Computed values

Ta5Ge3 in I4/mcm, (101) surface by BEEF-vdW, on RPBE's structures → adsorption energy ΔE_H calculated with the BEEF-vdW functional -0.85 eV